vdW-DF-cx gives CuIr in P-6m2, hexagonal a volume of 13.2 Å³ per atom.